{"compound": "Sc₆SnPbS", "space_group": "#156", "method": "HSE06", "remark": "doubtful: it includes the strain energy of another functional's geometry", "energy relative to the composition-weighted average of Sc₆Sn₂S and Sc₆Pb₂S in their P3̄m1 forms [meV per atom]": 0.519}